Calculated properties

tetragonal BaMn2Sb2 (space group I4/mmm), (101) surface, 4.2 Å thick film; LDA (remark: not the ground state); workfunction 4.29 eV
zincblende SiGe, (110) surface, 9.9-Å-thick slab passivated with hydrogen; LAK; electron affinity 3.08 eV
rhombohedral B2CSe (space group R3m), ultrathin sheet, number of layers: 3; HSE06@PBE (remark: doubtful); E_vac − E_VBM 4.24 eV
Zn2InGa3O8 (space group Cm); GGA-PBE; density 5.940 g/cc; average distance from each atom to its closest neighbor 1.985 Å; unit-cell parameter a 17.52 Å; unit-cell parameter b 3.288 Å; c-axis lattice parameter 5.692 Å; interaxial angle β in the conventional cell 96.49 deg
monoclinic Ge2BiSbTe5 (space group Cm); PBE+SOC (remark: doubtful: it includes the strain energy of another functional's geometry); mixing energy relative to Ge2Bi2Te5 and Ge2Sb2Te5 in the Cm structure 1.017 meV/atom
Li7Pb2 (space group Cmmm), Sb substituting for Pb (next to 13 Li and 1 Pb), 1 in 8; GGA-PBE; substitutional energy -1.07 eV
hexagonal InGaSSe (space group P-6m2), neutral v_Se, 32-atom supercell, referenced to the pure elements; PBE+D3(BJ) (remark: doubtful); formation energy E_f 1.74 eV
monoclinic TaW3Ag (space group Cm), (010) surface, 4.6 Å thick film; EAM (force field); surface energy per unit area 1.84 J m⁻²